Ca2Pd4Ga5 (space group Fmmm) by DFT (r2SCAN) -> shear modulus 39.7 GPa, elastic modulus 104 GPa, Poisson's ratio 0.31, crystallographic density Dx 6.96 g/cc, K 90.9 GPa, elastic anisotropy (universal index) 0.21
As4 Co3 Mg3 O16 (space group P2_1/c) by r²SCAN+U shifted to the HSE06 gap -> RI at 589 nm (almost normal to the bc plane) 1.78, nb(589 nm) 1.81, refractive index at 589 nm at 9° to the c axis 1.81
K4Nb2S11 (space group Pca21) by r²SCAN+rVV10 -> splitting of the top two valence bands 0.00 eV
Ag1 Cl2 F3 Ni1 (space group C2/c) by r²SCAN+U -> F 2p electron count per atom (filled states) 5.6, VBM-referenced center of mass of the occupied F 2p partial DOS -2.97 eV